Compound, Symmetry, Case, Method, Result
Nb5MoSn2, "P-4m2, No. 115", "(001) biaxial strain, ε∥ = -3%, ε⊥ = 0", r2SCAN, average nearest-neighbour interatomic distance 2.623 Å; minimum first-shell distance around Nb 2.496 Å; longest Nb bond length in the first coordination shell 3.231 Å
Sn2Cd2SeTe3, "C2/m, No. 12", lattice fixed to that of Sn2Ge2SeTe3, PBEsol, average nearest-neighbour interatomic distance 2.960 Å; average distance from the Cd site to its 6 nearest neighbors 3.004 Å
MnPt3, "P4/mmm, No. 123", "(001) biaxial strain, ε∥ = +2.4%, ε⊥ = 0", PBEsol, average nearest-neighbour interatomic distance 2.707 Å; minimum first-shell distance around Pt 2.674 Å; longest Pt bond length in the first coordination shell 2.840 Å
CuPTe3, "P4_2/mnm, No. 136", "(001) biaxial strain, ε∥ = -2.25%, ε⊥ = 0", r2SCAN, average nearest-neighbour interatomic distance 2.528 Å; minimum first-shell distance around Te 2.511 Å; longest Te bond length in the first coordination shell 2.642 Å
Ti2CSn, "P6_3/mmc, No. 194", lattice fixed to that of Ti2CGe, r2SCAN, average nearest-neighbour interatomic distance 2.262 Å; average distance from the Sn site to its 12 nearest neighbors 2.937 Å
ScRh4Al3, "Pmmm, No. 47", lattice fixed to that of ScRh4Ga3, r2SCAN, average nearest-neighbour interatomic distance 2.604 Å; average distance from the Al site to its 14 nearest neighbors 2.810 Å
1T-PtSe2, "P-3m1, No. 164", sheared by +2.25% between the [1-100] and [11-20] axes, r²SCAN+D3(BJ), average nearest-neighbour interatomic distance 2.505 Å; minimum first-shell distance around Se 2.505 Å; longest Se bond length in the first coordination shell 2.523 Å
K3BiAs6Se12, "P-3, No. 147", "+2% [1-100] uniaxial strain, lateral dimensions fixed", r2SCAN, average nearest-neighbour interatomic distance 2.563 Å; minimum first-shell distance around K 3.301 Å; longest K bond length in the first coordination shell 4.168 Å
W2Mo2CrN5, P3m1, "+1.5% uniaxial strain along [0001], other dimensions held", r2SCAN, average nearest-neighbour interatomic distance 2.148 Å; minimum first-shell distance around N 2.073 Å; longest N bond length in the first coordination shell 2.257 Å
Ru8Co, I4/mmm, on the lattice of Fe8Co, r2SCAN, average nearest-neighbour interatomic distance 2.431 Å; average distance from the Ru site to its 8 nearest neighbors 2.479 Å
double perovskite Ba2YNbO6, -, "+1% [111] uniaxial strain, lateral dimensions fixed", PBEsol, average nearest-neighbour interatomic distance 2.212 Å; minimum first-shell distance around O 1.992 Å; longest O bond length in the first coordination shell 2.225 Å
TiFeSi, "P6_3/mmc, No. 194", lattice fixed to that of TiFeGe, PBEsol, average nearest-neighbour interatomic distance 2.467 Å; average distance from the Si site to its 11 nearest neighbors 2.615 Å
GeSe2, "P4_12_12, No. 92", sheared by +4.5% between the [100] and [001] axes, r2SCAN, average nearest-neighbour interatomic distance 2.353 Å; minimum first-shell distance around Se 2.343 Å; longest Se bond length in the first coordination shell 2.408 Å
Ta4NbMo5, "P4/mmm, No. 123", sheared by +2.25% between the [100] and [001] axes, r2SCAN, average nearest-neighbour interatomic distance 2.766 Å; minimum first-shell distance around Nb 2.763 Å; longest Nb bond length in the first coordination shell 2.809 Å
Cd4LaZn, "Pmma, No. 51", lattice fixed to that of Mg4LaZn, PBEsol, average nearest-neighbour interatomic distance 2.862 Å; d_avg (Cd site to first-shell neighbours) 3.201 Å
Ba3SSe2, "P-3m1, No. 164", "(11-20) biaxial strain, ε∥ = +2%, ε⊥ = 0", HSE06, average nearest-neighbour interatomic distance 3.298 Å; minimum first-shell distance around Se 3.334 Å; longest Se bond length in the first coordination shell 3.363 Å
HfPdNiAl, "F-43m, No. 216", lattice fixed to that of HfPdAuAl, r2SCAN, average nearest-neighbour interatomic distance 2.805 Å; average distance from the Ni site to its 8 nearest neighbors 2.805 Å
Hf4CrC2Te, "P-6m2, No. 187", lattice fixed to that of Hf4AlC2Te, PBEsol, average nearest-neighbour interatomic distance 2.449 Å; average distance from the Cr site to its 12 nearest neighbors 3.138 Å
HgIn4Sb4Te, "R3m, No. 160", lattice fixed to that of HgIn4As4Te, r2SCAN, average nearest-neighbour interatomic distance 2.668 Å; average distance from the Sb site to its 4 nearest neighbors 2.677 Å
ScSb3Se6, "R-3m, No. 166", "(0001) biaxial strain, ε∥ = +1%, ε⊥ = 0", r²SCAN+rVV10, average nearest-neighbour interatomic distance 2.789 Å; minimum first-shell distance around Sc 2.640 Å; longest Sc bond length in the first coordination shell 2.886 Å
MgTaAg6, "P4/mmm, No. 123", lattice fixed to that of MgTaPd6, PBEsol, average nearest-neighbour interatomic distance 2.753 Å; average distance from the Ag site to its 12 nearest neighbors 2.763 Å
Sn4Se3Te, -, "two-dimensional crystal, lattice fixed to that of Ge4Se3Te", PBEsol, average nearest-neighbour interatomic distance 2.780 Å; height difference Δz between the highest and lowest atoms 3.660 Å; d_avg (Sn site to first-shell neighbours) 2.862 Å
Mg2SnSiN4, "I-42m, No. 121", "+1% [001] uniaxial strain, lateral dimensions fixed", HSE06, average nearest-neighbour interatomic distance 1.883 Å; minimum first-shell distance around N 1.767 Å; longest N bond length in the first coordination shell 1.767 Å
Ir2Pd2CoNi3Si4, "Fmm2, No. 42", sheared by +1.5% between the [010] and [100] axes, r2SCAN, average nearest-neighbour interatomic distance 2.303 Å; minimum first-shell distance around Co 2.236 Å; longest Co bond length in the first coordination shell 2.492 Å
Lu2S2Te, Immm, on the lattice of In2S2Te, r2SCAN, average nearest-neighbour interatomic distance 2.700 Å; average distance from the Lu site to its 6 nearest neighbors 2.769 Å
Pb4CdTe5, "I4/mmm, No. 139", "(001) biaxial strain, ε∥ = +2%, ε⊥ = 0", HSE06, average nearest-neighbour interatomic distance 3.091 Å; minimum first-shell distance around Cd 2.971 Å; longest Cd bond length in the first coordination shell 3.294 Å
NaTaF6, P42/mcm, +2.25% shear strain between [001] and [110], HSE06, average nearest-neighbour interatomic distance 1.961 Å; minimum first-shell distance around Na 2.359 Å; longest Na bond length in the first coordination shell 2.372 Å
In3Ga4SbAs6, "R3m, No. 160", "(0001) biaxial strain, ε∥ = +2%, ε⊥ = 0", r2SCAN, average nearest-neighbour interatomic distance 2.532 Å; minimum first-shell distance around Sb 2.640 Å; longest Sb bond length in the first coordination shell 2.851 Å
L21 TaCo2Al, -, "(001) biaxial strain, ε∥ = +1%, ε⊥ = 0", PBEsol, average nearest-neighbour interatomic distance 2.572 Å; minimum first-shell distance around Co 2.572 Å; longest Co bond length in the first coordination shell 2.572 Å
NbWMn4, "P-3m1, No. 164", "(0001) biaxial strain, ε∥ = +3%, ε⊥ = 0", r2SCAN, average nearest-neighbour interatomic distance 2.500 Å; minimum first-shell distance around W 2.721 Å; longest W bond length in the first coordination shell 2.954 Å
NiSi2, "C2/m, No. 12", lattice fixed to that of PtSi2, r2SCAN, average nearest-neighbour interatomic distance 2.444 Å; average distance from the Ni site to its 9 nearest neighbors 2.563 Å
Mn5Co6Ge, "Immm, No. 71", "+2% [001] uniaxial strain, lateral dimensions fixed", PBEsol, average nearest-neighbour interatomic distance 2.435 Å; minimum first-shell distance around Co 2.430 Å; longest Co bond length in the first coordination shell 2.489 Å